- TiRh2Ga in I4/mmm: hybrid DFT (HSE06) θ_D from the mean sound velocity 455.6 K
- B₅PAsSb₃ in R3m, -0.75% biaxial strain parallel to (10-10): CHGNet 0.3.0 (machine-learned potential) E_strained − E_unstrained 0.813 meV/atom, average in-plane stress (σ_xx + σ_yy)/2 (tensile > 0) -0.991 GPa